DFT-r2SCAN gives Li on Ga's site next to Si on Ga's site in wurtzite GaN [P63mc] (charge -1, Cs symmetry, local vibrational mode: the 4th highest of 5 found about its light atoms, in a phonon gap) (remark: its lab check passed, but had no case like this; further local modes may be missing) a Δω_harm (²⁸Si→³⁰Si at defect Si) of -5.5 cm-1.
DFT-r2SCAN gives Al replacing Zn adjacent to N replacing O (Al(Zn)–N(O)) in wurtzite ZnO [#186] (charge 0, Cs symmetry, local vibrational mode: the highest of 9, shared by the defect's Al and N) (remark: its lab check passed, but had no case like this) a change in harmonic vibrational frequency on ¹⁵N labelling of the ¹⁴N atom of the defect of -19.2 cm-1.
DFT-r2SCAN predicts that C replacing Si adjacent to Na at an interstitial site (C(Si)–Na(i)) in alpha-quartz SiO2 [#154] (charge +1, C1 symmetry, local vibrational mode: the 3rd highest of 5, in a phonon gap) (remark: its lab check passed, but had no case like this) has a ¹²C→¹³C isotope shift of the harmonic frequency for the defect's C atom of -12.5 cm-1 and a Δω_harm (¹⁶O → ¹⁸O at an O site 1.36 Å from the defect C) of -10.5 cm-1.
DFT-r2SCAN gives Al replacing Zn adjacent to a native O interstitial (Al(Zn)–O(i)) in monoclinic ZnGaInO4 [#10] (Ga and Zn ordered in rows, charge +1, C1 symmetry, local vibrational mode: the highest of 4, mainly a stretch of O-O) (remark: its lab check passed, but had no case like this) a Δω_harm (¹⁶O → ¹⁸O at the defect O) of -27.5 cm-1 and a harmonic ¹⁶O → ¹⁸O isotope shift for an O atom 1.45 Å from the defect O atom of -24.7 cm-1.